First-principles data

| crystal | symmetry | case | functional | remark | result |
|---|---|---|---|---|---|
| CrVO4-type PVO4 | Cmcm | -1.5% (001) biaxial strain | PET-OMat-S (machine-learned potential) | - | strain energy Es 3.813 meV/atom; average in-plane stress (tensile positive) -3.611 GPa |
| AlBN2 | P3m1 | -2.4% biaxial strain in the (0001) plane | PW91 | doubtful: it includes the strain energy of another functional's geometry | strain energy Es 17.09 meV/atom |
| IrV3O6 | R3m | +1.5% (0001) biaxial strain | PET-OMAD-S (machine-learned potential) | - | strain energy Es 6.536 meV/atom; average in-plane stress (tensile positive) 3.608 GPa |
| Pb2ZrTiO6 | P4mm | -2.4% (001) biaxial strain | r²SCAN+rVV10 | - | strain energy Es 8.090 meV/atom; average in-plane stress (tensile positive) -3.643 GPa |